Simulation summary

RhLiGeO₄ [Imma, No. 74]
functional: r²SCAN
V_zz at the Li nucleus: -0.025 ×10²¹ V/m²
asymmetry parameter of the electric field gradient at Li: 0.81
unsigned quadrupole coupling constant (QCC) of Li: 0.024 MHz
maximum lithium nuclear quadrupole resonance (NQR) frequency: 0.013 MHz
V_zz at the Rh nucleus: 1.88 ×10²¹ V/m²
asymmetry parameter of the electric field gradient at Rh: 0.93

AlCo₃Si₅ [C2/c, No. 15]
functional: r²SCAN
lightness in the CIE L*a*b* color space: 65
a*: 13
CIELAB b*: 2
metric chroma C*_ab: 13